DFT results

Crystal & Method & Remark & Thermodynamic energy threshold E_thr at 0 K [eV] \\
\hline
dissociative electron attachment to gas-phase SbH2(NH2) yielding SbH(NH2)⁻ + H & PBE0-D3(BJ)//ωB97X-D3(BJ) & not checked against measurements & 1.61 \\
loss of Cl⁻ from CHCl on gas-phase electron attachment to leave neutral CH & PBE0-D3(BJ)//ωB97X-D3(BJ) & not checked against measurements; a ground state's spin is unsure & 0.60 \\
gas-phase dissociative electron attachment e⁻ + As(SiMe3)Cl2 → As(SiMe3)Cl⁻ + Cl & ωB97M-V//ωB97X-D3(BJ) & not checked against measurements & 1.49 \\
the gas-phase dissociative electron attachment e⁻ + SnMe3Cl → SnMe3⁻ + Cl & r²SCAN-D4//ωB97X-D3(BJ) & not checked against measurements & 2.71 \\